| crystal | system | method | shortest interfacial O–Ru bond, adsorbate O to surface Ru [Å] | shortest interfacial C–Ru bond, adsorbate C to surface Ru [Å] | longest O-C bond length in the adsorbate [Å] | internal O-H bond length of the adsorbate [Å] |
|---|---|---|---|---|---|---|
| COOH(ads) on Ru(0001) with an initial EtCp coverage of 1.3 per nm² | surface cell area 1.59 nm² | rev-vdW-DF2 | 2.17 | 2.03 | 1.35 | 0.98 |